{"compound": "Hg1 Lu1 Pb1", "space_group": "P63/mmc", "method": "DFT-PBEsol", "bulk modulus [GPa]": 64}
{"compound": "Rb2K2AgAuAs2", "space_group": "Pm", "method": "PET-MAD-S 1.6 (machine-learned potential)", "bulk modulus [GPa]": 21}